DFT results

Task: estimate the r2SCAN result for Cs3NaCoH6 [R-3m].
Answer: formation enthalpy -0.2 eV/atom